{"compound": "(100) silicon substrate, originally bare with buckled dimers in a p(2×2) pattern, that has taken up 13.5 × 10¹⁴ F atoms cm⁻²", "system": "recoil ejection of F from the surface, PKA: outermost F with 1 F–Si bond to the surface, E_PKA = 7.563 eV, direction: outward normal, cell: 1.18 nm², temperature: 0 K, one trajectory", "method": "r2SCAN molecular dynamics", "gain in potential energy (at 6.35 fs) [eV]": 1.33, "gain in potential energy (at 13.66 fs) [eV]": 2.95, "gain in potential energy (at 22.48 fs) [eV]": 4.21, "gain in potential energy (at 33.31 fs) [eV]": 5.17, "gain in potential energy (at 46.34 fs) [eV]": 5.86, "gain in potential energy (at 61.37 fs) [eV]": 6.18}